DFT results

amorphous InGaZnO<sub>4</sub> generated with a cooling rate of 270 K/ps, O atom (bonded to 1 In, 1 Ga and 1 Zn at 1.80 to 2.18 Å), quenched structure 2, no defects by r²SCAN with semicore states (remark: such values missed their lab check; a learned potential made the glass) => C_Q (e²qQ/h) of ¹⁷O 4.77 MHz